{"formula": "monoclinic HfSn3O8", "sg": "No. 3", "case": "neutral O vacancy (VO) (site 1 of 4), 24-atom cell, from the pure elements", "xc": "N12", "remark": "doubtful: it includes the strain energy of another functional's geometry", "E_f [eV]": 4.2}
{"formula": "monoclinic RhPd3Ge4", "sg": "No. 6", "case": "neutral Pd vacancy (VPd) (site 3 of 3), 32-atom cell, from the pure elements", "xc": "HSE", "remark": "doubtful: it includes the strain energy of another functional's geometry", "E_f [eV]": 2.2}
{"formula": "orthorhombic FrTl3I4", "sg": "No. 65", "case": "neutral Tl vacancy (VTl) (site 1 of 2), 32-atom cell, from the pure elements", "xc": "GGA-PBEsol", "E_f [eV]": 1.8}
{"formula": "YSc2Al", "sg": "P4/mmm", "case": "neutral Al vacancy, 32-atom cell, from the pure elements", "xc": "GGA-PBEsol", "E_f [eV]": 3.2}
{"formula": "trigonal ordered Ga0.5Al0.5Se0.5S0.5", "sg": "No. 156", "case": "neutral native S interstitial (S_i), 36-atom cell, from the pure elements", "xc": "HSE06+D3(BJ)", "remark": "doubtful: it includes the strain energy of another functional's geometry", "E_f [eV]": 1.2}
{"formula": "tetragonal ordered Cd0.5Zn0.5Se", "sg": "No. 122", "case": "neutral Cd-on-Zn antisite (CdZn), 32-atom cell, from the pure elements", "xc": "GGA-PBEsol", "E_f [eV]": 0.3}
{"formula": "rhombohedral SrNiGe2", "sg": "No. 166", "case": "neutral Ge-on-Ni antisite (GeNi), 32-atom cell, from the pure elements", "xc": "r²SCAN", "E_f [eV]": 1.4}
{"formula": "hexagonal Ti6ZnTe2", "sg": "No. 189", "case": "neutral Zn-on-Ti antisite (ZnTi) (11-fold site), 27-atom cell, from the pure elements", "xc": "r²SCAN", "E_f [eV]": 1.4}
{"formula": "tetragonal Ta2NbIr", "sg": "No. 131", "case": "neutral Ta vacancy (VTa), 32-atom cell, from the pure elements", "xc": "HSE", "remark": "doubtful: it includes the strain energy of another functional's geometry", "E_f [eV]": 3.9}
{"formula": "rhombohedral La8Bi4SbTe3", "sg": "No. 166", "case": "neutral Bi vacancy (VBi) (site 2 of 2), 32-atom cell, from the pure elements", "xc": "r²SCAN", "E_f [eV]": 3.7}
{"formula": "tetragonal TiNbZn2", "sg": "No. 123", "case": "neutral N interstitial defect (N_i), 32-atom cell, from the pure elements", "xc": "DFT-LDA", "remark": "doubtful: it includes the strain energy of another functional's geometry", "E_f [eV]": -3.0}
{"formula": "Ba8AuAg3", "sg": "R-3m", "case": "neutral Au-on-Ag antisite, 24-atom cell, from the pure elements", "xc": "SevenNet-l3i5 (machine-learned potential)", "E_f [eV]": -1.4}
{"formula": "TaW3Se5Te3", "sg": "P3m1", "case": "neutral Se vacancy (site 2 of 5), 48-atom cell, from the pure elements", "xc": "HSE", "remark": "doubtful: it includes the strain energy of another functional's geometry", "E_f [eV]": 3.7}
{"formula": "Y3Cu7Zn2", "sg": "C2/m", "case": "neutral Cu vacancy (6-fold site), 36-atom cell, from the pure elements", "xc": "GGA-PBEsol", "E_f [eV]": 1.7}
{"formula": "rhombohedral Ag12In6Sn", "sg": "No. 148", "case": "neutral In-on-Ag antisite (InAg) (10-fold site), 38-atom cell, from the pure elements", "xc": "GGA-PBEsol", "E_f [eV]": -0.1}
{"formula": "cubic Hf2Rh6C", "sg": "No. 225", "case": "neutral O interstitial defect (O_i), 36-atom cell, from the pure elements", "xc": "DFT-LDA", "remark": "doubtful: it includes the strain energy of another functional's geometry", "E_f [eV]": -0.7}
{"formula": "orthorhombic Sc4CSe3", "sg": "No. 65", "case": "neutral Sc vacancy (VSc) (12-fold site), 32-atom cell, from the pure elements", "xc": "r²SCAN", "E_f [eV]": 2.0}
{"formula": "trigonal Li2HfF6", "sg": "No. 162", "case": "neutral H interstitial defect (H_i), 27-atom cell, from the pure elements", "xc": "r²SCAN", "remark": "doubtful: the cell's symmetry or starting geometry may have kept it from a lower structure", "E_f [eV]": 4.1}
{"formula": "triclinic InGa5P3Sb3", "sg": "No. 1", "case": "neutral In-on-Sb antisite (InSb) (site 3 of 3), 24-atom cell, from the pure elements", "xc": "PET-OMat-S (machine-learned potential)", "E_f [eV]": 1.0}
{"formula": "Sn4GeTe5", "sg": "C2/m", "case": "neutral Li interstitial, 30-atom cell, from the pure elements", "xc": "r²SCAN", "E_f [eV]": -0.3}
{"formula": "tetragonal ordered CaRh2In0.5Ga1.5", "sg": "No. 115", "case": "neutral Ga vacancy (VGa) (5-fold site), 30-atom cell, from the pure elements", "xc": "optB88-vdW", "remark": "doubtful: it includes the strain energy of another functional's geometry", "E_f [eV]": 1.6}
{"formula": "monoclinic Sn3GeSi2", "sg": "No. 8", "case": "neutral Sn vacancy (VSn) (site 3 of 6), 36-atom cell, from the pure elements", "xc": "GGA-PBEsol", "remark": "doubtful", "E_f [eV]": 1.7}
{"formula": "tetragonal BaYSe2F", "sg": "No. 123", "case": "neutral O interstitial defect (O_i), 30-atom cell, from the pure elements", "xc": "GGA-PBEsol", "E_f [eV]": -1.7}
{"formula": "trigonal In3NP2", "sg": "No. 156", "case": "neutral In vacancy (VIn) (next to 1 N), under +0.8% of biaxial strain in the (0001) plane ({111} on the underlying cubic axes), 24-atom cell, from the pure elements", "xc": "r²SCAN", "remark": "doubtful: it includes the strain energy of another functional's geometry", "E_f [eV]": 3.9}